DFT results

We ran PBEsol on the (001) surface of SrZrO3 (Pnma) (5.8 Å film) and found that its ionization energy is 5.4 eV.

We ran PBE on the (001) surface of orthorhombic NiSi (Pnma) (slab thickness = 8.5 Å) and found that its surface energy γ is 1.9 J/m².

When the (010) surface of Li4SiGeO6 (Cm) (4.7 Å film) is calculated with PBEsol, the average distance from each atom to its closest neighbor is 1.740 angstrom, the z_max − z_min of the slab's atomic positions is 3.079 angstrom and the shortest nearest-neighbor distance is 1.606 angstrom.

When In2GaAlSb4 (Pmm2) is calculated with LDA, the incompressibility is 51 GPa.

We ran PBE+D3 on Cd2HgF6 (Immm) and found that its effective mass of electrons is 0.36 m_e.

When the neutral point defect V_Pt (site 3 of 3) in Pt3S2Se4 (P3m1) (36-atom supercell, elemental reference states) is calculated with rev-vdW-DF2, the defect formation energy is 3.1 eV.

When a freestanding sheet of ordered Hf0.5Zr0.5Se1.5Te0.5 (Pm) (2L) is calculated with PBEsol (remark: doubtful), the density of states within about 0.2 eV of the Fermi energy is 0.134 states/eV per atom.

When the point defect Au_Pt in B19 MoPt (dopant: Au, 12.5%) is calculated with PBEsol (remark: doubtful: the average over energy may be far from the value at the Fermi level itself, and can even change the other way), the density of states within about 0.4 eV of the Fermi energy is 0.700 states/eV per atom.